NiSi₂, {100}-microfaceted close-packed step (A step) on the (111) surface, fluorite-type, stepped (112) surface, no reconstruction, full Si-Ni-Si terrace termination, terrace width = 8.8 Å, step height = 1 layer, minimum-energy edge (PBEsol, mid-range μ), CN_min = 5 (Si), stoichiometric by r2SCAN+rVV10 on rescaled PBEsol geometries (remark: this method missed its lab check) -> step formation energy E_step per unit cell along the step 787 meV, ledge energy per unit length 207.1 meV/Å
Al₃Sc, {100}-microfaceted close-packed step (A step) on the (111) surface, L12 structure, unreconstructed, one layer high, from the vicinal (223) surface with terraces 11.6 Å wide, lowest-energy edge termination in PBEsol at midway chemical potentials, whose least coordinated atom is Sc with 7 neighbours, with 0.33 more Sc atoms per period than the crystal and its terraces would have by LDA on rescaled PBEsol geometries (remark: the same calculation in r2SCAN+rVV10 missed its lab check) -> step-edge formation energy per repeat (Δμ at the centre of the window between the elemental limits) 532 meV, step energy per unit length at chemical potentials midway between the pure-element limits 93.2 meV/Å, aluminum-rich step-edge formation energy per repeat (μ_Al at its pure-element value) 864 meV, scandium-rich step-edge formation energy per repeat (μ_Sc at its pure-element value) 200 meV